Computed values

Task: estimate the ωB97X-D3(BJ) result for the reactant complex of the gas-phase abstraction Rh(Me-amd)(CO)2 + OH → Rh(CH3NC(CH3)NCH2)(CO)2 + H2O (doublet; Me-amd: N,N'-dimethylacetamidinate).
Answer: C–H separation for the bond that undergoes scission in the reaction 1.10 Å, MBO(C–H) for the bond broken during the reaction 0.95, separation of the oxygen and hydrogen atoms between which the reaction forms a bond 2.83 Å and O–H Mayer BO (bond made in the reaction) 0.00

Task: estimate the DFT-LDA result for polar o-HfO2 co-doped on the cation sublattice with Sc (3.12%) and Ta (3.12%) (σ = 0, one Hf30ScTaO64 SQS supercell, coherent polarization reversal with polar/spacer layer exchange) (remark: not checked against measurements).
Answer: ferroelectric switching barrier 128.3 meV per formula unit, energy of the switched state relative to the initial state, with the dopant sites unchanged -0.1 meV per formula unit and ½ΔP on switching, c-axis component 57.0 μC/cm2